| Compound | Space group | Case | Method | Result |
|---|---|---|---|---|
| A15 Mo3Si | Pm-3n | Cd substituting for Mo, 1 in 24 | r²SCAN | cell length a 4.908 Å; average of the 14 shortest interatomic distances from the doping site 2.884 Å; atomic volume change ΔΩ/Ω$_0$ 1.126 % |
| ordered Y$_4$Ge$_{2.5}$Sn$_{0.5}$ | I-4, tetragonal | point defect Sb$_\text{Ge}$ (site 1 of 2), 1 in 10 | r²SCAN | cell length a 8.991 Å; c 8.894 Å; average of the 8 shortest interatomic distances from the doping site 3.163 Å; atomic volume change ΔΩ/Ω$_0$ 1.039 % |
| Li$_3$AlGa$_2$O$_6$ | C2/m, monoclinic | - | r²SCAN | cell length a 4.979 Å; cell parameter along the b axis 8.629 Å; c 5.049 Å |
| Fe$_3$Pt$_2$Ni$_7$ | P4/mmm, tetragonal | point defect Co$_\text{Ni}$ (next to 4 Fe and 8 Ni), 1 in 28 | r²SCAN | cell length a 3.620 Å; c 10.81 Å; average of the 12 shortest interatomic distances from the doping site 2.509 Å; atomic volume change ΔΩ/Ω$_0$ 0.065 % |